First-principles data

Calculations on Pd on Al's site in wurtzite AlN (P63mc) (charge +1, spin 1, about C3v symmetry, nucleus: Al with 4 N at 1.88 to 1.98 Å, 4.82 Å from the atom with the most spin) with r²SCAN on HSE06 geometries (remark: the isotropic part lacks core polarization) yield a ²⁷Al isotropic hyperfine coupling constant of 0.08 MHz and a ²⁷Al anisotropic hyperfine constant b (A∥ = a + 2b) of 0.17 MHz.
With HSE06 hybrid DFT, we obtain for Al incorporated on the Sn sublattice paired with Nb incorporated on the Sn sublattice in rutile SnO2 (charge +1, spin 1/2, about Cs symmetry, nucleus: Al with 6 O at 1.90 to 2.17 Å, part of the defect, 2.03 Å from the atom with the most spin) (remark: the isotropic part lacks core polarization) a ²⁷Al isotropic hyperfine coupling constant of -17.0 MHz and a ²⁷Al anisotropic hyperfine constant b (A∥ = a + 2b) of 0.99 MHz.
With DD-PBE0 on HSE06 geometries, we obtain for Ga on Al's site next to Hf on Al's site in α-Al2O3 (R-3c) (charge 0, spin 1/2, about C3 symmetry, nucleus: Al with 6 O at 1.80 to 2.00 Å, 2.91 Å from the atom with the most spin, mean of 3 alike) (remark: this charge is never the stable one; the isotropic part lacks core polarization) a ²⁷Al isotropic hyperfine coupling constant of -3.21 MHz and a ²⁷Al anisotropic hyperfine constant b (A∥ = a + 2b) of 0.52 MHz.
With PBEsol on HSE06 geometries, we obtain for Al on Ga's site next to Zn on Ga's site in beta-Ga2O3 (C2/m) (charge +1, spin 1, on the Ga site with 4 O at a mean 1.84 Å and the Ga site with 6 O at a mean 2.00 Å, about C1 symmetry, nucleus: Al with 6 O at 1.87 to 1.99 Å, part of the defect, 1.97 Å from the atom with the most spin) (remark: the isotropic part lacks core polarization) a ²⁷Al isotropic hyperfine coupling constant of -7.15 MHz and a ²⁷Al anisotropic hyperfine constant b (A∥ = a + 2b) of 0.35 MHz.
With PBEsol on HSE06 geometries, we obtain for Al incorporated on the B sublattice paired with the N vacancy in hexagonal BN (at the measured lattice, charge 0, spin 1/2, about C2 symmetry, nucleus: Al with 2 N at 1.79 Å, part of the defect, 2.19 Å from the atom with the most spin) (remark: the isotropic part lacks core polarization) a ²⁷Al isotropic hyperfine coupling constant of -49.6 MHz and a ²⁷Al anisotropic hyperfine constant b (A∥ = a + 2b) of 18.0 MHz.
Calculations on Al incorporated on the Ga sublattice paired with Mg incorporated on the Ga sublattice in hexagonal GaN (charge 0, spin 1/2, about C1 symmetry, nucleus: Al with 4 N at 1.85 to 1.91 Å, part of the defect, 3.8 Å from the atom with the most spin) with HSE06 hybrid DFT (remark: may not be the lowest state of this charge; not fully relaxed; the cell is far too small for this state; the isotropic part lacks core polarization) yield a ²⁷Al isotropic hyperfine coupling constant of -4.21 MHz and a ²⁷Al anisotropic hyperfine constant b (A∥ = a + 2b) of 0.06 MHz.
With r²SCAN on HSE06 geometries, we obtain for Al incorporated on the Mg sublattice paired with Ti incorporated on the Mg sublattice in rocksalt MgO (charge 0, spin 3/2, about C2v symmetry, nucleus: Al with 6 O at 1.91 to 1.99 Å, part of the defect, 3.0 Å from the atom with the most spin) (remark: the isotropic part lacks core polarization) a ²⁷Al isotropic hyperfine coupling constant of 26.6 MHz and a ²⁷Al anisotropic hyperfine constant b (A∥ = a + 2b) of 0.52 MHz.